Computed values

Sc2CrRh5B2 (P4/mbm) by DFT (r2SCAN) -> nearest neighbours (Rh–B) 2.16 Å, nearest neighbours (Cr–Rh) 2.64 Å, nearest neighbours (Sc–B) 2.64 Å
La5Zn2Te (I4/mcm) by DFT (r2SCAN) -> nearest neighbours (La–Zn) 3.11 Å, nearest neighbours (La–Te) 3.23 Å
iron trialuminide (Cmcm) by DFT (r2SCAN) -> nearest neighbours (Fe–Al) 2.45 Å
La2Mg2Zn15 (R-3m) by DFT (r2SCAN) -> nearest neighbours (Zn–Zn) 2.60 Å, nearest neighbours (Mg–Mg) 2.75 Å, nearest neighbours (La–Mg) 3.19 Å